Formula, Symmetry, Case, Functional, Remark, Result
Li4InO2, R-3m, no spin, DFT (r2SCAN), -, average volume per atom 11.1 Å3/atom
Hf2ZrO6, No. 136, -, hybrid DFT (HSE06), -, ΔE_f -3.59 eV atom⁻¹
CaY2S4, Cmmm, -, r²SCAN+rVV10, -, modulus of rigidity (G) 44 GPa; Young's modulus E 108 GPa
FeRe3O12, P63/m, -, r²SCAN+U, the magnetic order is undecided, maximum on-site magnetic moment 4.05 μB; saturation magnetic polarisation J_s 0.18 T; E(lowest non-FM order) − E(FM) 0.0 meV per magnetic atom
CoNi4AsTe2, No. 166, -, DFT (r2SCAN), -, maximum on-site magnetic moment 1.49 μB; saturation magnetic polarisation J_s 0.00 T; spin polarization ratio at the Fermi energy (absolute value) 0.00 %; E(lowest non-FM order) − E(FM) -13 meV per magnetic atom
2H-LiNbS2, P63/mmc, -, r²SCANh, -, hydrolysis energy (forming H2S) -0.28 eV per H₂O
GeSb2S7, P1, -, r²SCAN+rVV10, -, ΔE_f -0.24 eV atom⁻¹
BiAlSe2F4, C2/m, -, r²SCAN+rVV10, -, ρ 5.60 g/cm^3; energy relative to competing phases 96 meV per atom; E_coh 4.30 eV atom⁻¹; N(E_F) 0.05 per eV per atom
Zn3InGaN4, No. 160, -, DFT (r2SCAN), -, average volume per atom 13.3 Å3/atom
BPN2, No. 31, -, DFT (r2SCAN), -, average volume per atom 9.2 Å3/atom
Ti3V2N5, No. 13, -, DFT (r2SCAN), -, ΔE_f -1.67 eV atom⁻¹
ZnGaGeN3, No. 9, -, DFT (r2SCAN), -, average volume per atom 11.4 Å3/atom
HfNbMn3Fe, No. 186, -, DFT (r2SCAN), -, net spin moment 0.00 μ_B/atom
Zr2Te3F2, P-6m2, -, r²SCAN+rVV10, -, ΔE_f -1.93 eV atom⁻¹
CoNi3Be4, Im-3m, -, DFT (r2SCAN), -, bulk modulus B_0 205 GPa
CdTeS3, No. 14, -, DFT (r2SCAN), -, modulus of rigidity (G) 13 GPa; Young's modulus E 31 GPa
Zr3As4, No. 129, spin polarization neglected, r²SCAN+rVV10, -, ρ 6.73 g/cm^3; E_coh 5.45 eV atom⁻¹; N(E_F) 0.322 per eV per atom
Cu4MgO5, No. 87, -, hybrid DFT (HSE06), -, computed minimum direct band gap 3.19 eV
V4ZnGa3, No. 115, -, DFT (PBEsol), -, ΔE_f -0.15 eV atom⁻¹
La2MnIrN4, No. 12, -, DFT (r2SCAN), -, ρ 8.38 g/cm^3; E_coh 5.61 eV atom⁻¹; N(E_F) 0.34 per eV per atom
Mg2ScTi2VN6, No. 156, "double counting: following, bands: pbesol, kelvin: 600", "PBEsol+DMFT at 600 K, paramagnetic", -, "E_g (DMFT, paramagnetic) 0.0 eV; ratio of the DMFT effective mass to the band mass 1.34; DMFT Sommerfeld coefficient per mole of formula units 9.4 mJ/(mol K²); largest dynamically screened local magnetic moment along a single axis in the paramagnetic phase (DMFT) 0.43 μB; maximum root-mean-square z component of the instantaneous local moment in DMFT 1.73 μB"
BaVF4, No. 36, -, r²SCAN+U, -, average volume per atom 15.5 Å3/atom
ZrAu2Al2, No. 139, -, DFT (r2SCAN), -, ρ 9.79 g/cm^3; energy relative to competing phases 88 meV per atom; E_coh 4.45 eV atom⁻¹; N(E_F) 0.46 per eV per atom
Co5AlSi2, Immm, (010) surface, DFT (PBEsol), -, specific surface energy 2.10 J/m2